Computed values

crystal, case, theory, remark, "O 1s binding energy (referenced to the vacuum level of the adsorbate-free surface, calibrated to one measured line) [eV]", E_B(O 1s) − E_B(substrate O 1s) [eV]
hydroxylated alpha-phase Al2O3 (0001) with 15.3 × 10¹⁴ bridging OH groups per cm², "O atom (in CH3AlClO3; bonded to O and C; accepting an H bond from O) of the adsorbed product of the step O-AlMeCl* + O3 → O-AlCl(CH2-OOOH)* (earlier: AlMe2Cl monomer binds at O-H and loses Me as CH4), coverage 0.73 per nm²", HSE06 ΔSCF on r2SCAN+rVV10 geometries, "its lab check passed, but had no case like this; the product may have lower forms", 537.60, 3.45